{"compound": "cesium copper carbide CsCuC2", "space_group": "P4/mmm", "method": "SG4", "bulk modulus B [GPa]": 29}
{"compound": "scandium indium aluminum nitride Sc2In2AlN5", "space_group": "R-3m", "method": "PET-OMat-S+D3(BJ) (machine-learned potential)", "bulk modulus B [GPa]": 198}